formula & symmetry & system & theory & volume [Å³ per atom] \\
\hline
Mg$_2$Sn$_3$Se$_2$Te$_3$ & Immm, no. 71 & +0.75% biaxial strain in the (001) plane & HSE06 & 28.2 \\
InScO$_3$ & P6$_3$/mmc, no. 194 & - & LDA & 12.5 \\